Simulation summary

Formula; Space group; Functional; Calculated direct band gap [eV]
Zn2BeS2Te; Imm2; PBE+D3(BJ); 1.481